Simulation summary

formula & symmetry & system & method & result & experiment \\
\hline
Ni7Si & #123 & - & r²SCAN & D_calc 8.69 g cm⁻³; formation energy with respect to competing phases 17 meV atom⁻¹; E_coh 4.86 eV atom⁻¹; electronic density of states at the Fermi level N(E_F) 0.87 per eV per atom & - \\
Mn6Fe12Si18H & #6 & no spin & r²SCAN & ΔE_f -0.19 eV atom⁻¹ & - \\
Zn4Ga3Al5O16 & #155 & - & HSE & calculated energy gap 5.28 eV & - \\
copper molybdate (CuMoO4) & #15 & - & r²SCAN+U & ΔE_f -1.51 eV atom⁻¹ & CuMoO4 (P-1): formation enthalpy -225 kcal/mol (298 K) \\
Pr8CoV3O16(AsO4)4 & #82 & - & r²SCAN & ΔE_f -2.73 eV atom⁻¹ & - \\
KNa3B3C21 & #8 & - & r²SCAN & modulus of elasticity in shear 83 GPa; Young's modulus 204 GPa & - \\
silver antimonate (AgSbO3) & #12 & - & HSE & calculated energy gap 1.71 eV & AgSbO3 (phase not stated): band gap 2.3 eV \\
Sn8W8O33 & #1 & - & r²SCAN+U & ΔE_f -1.95 eV atom⁻¹ & - \\
InAl3N4 & #31 & - & HSE & calculated energy gap 3.92 eV & - \\
Ac3BeN3 & #123 & (1 1 0) face & r²SCAN & surface energy γ 0.65 J/m2 & - \\
Ni8IrAl8Si2 & #160 & He at an interstitial site & r²SCAN & He binding energy (one added atom) -1.53 eV; relaxation volume of one He interstitial 3.3 Å3; M_tot(host cell + one He atom) − M_tot(host cell) 0.00 μB & - \\
PbLu15W7TcO48 & #1 & - & r²SCANh & atomic volume 11.9 Å^3/atom & - \\
Y2Be2FeSi2O10 & #14 & - & HSE & ΔE_f -3.07 eV atom⁻¹ & - \\
LiNb2S4 & C2/m & - & r²SCAN+rVV10 & atomic volume 17.9 Å^3/atom & - \\
potassium (K) & #229 & - & r²SCAN+rVV10 & D_calc 0.87 g cm⁻³; E_coh 0.92 eV atom⁻¹; electronic density of states at the Fermi level N(E_F) 0.715 per eV per atom & density 0.856 g/cm³ (293 K), cohesive energy 0.934 eV per atom (0 K) \\
LiGdMgN2 & #10 & - & r²SCAN & modulus of elasticity in shear 96 GPa; Young's modulus 230 GPa & - \\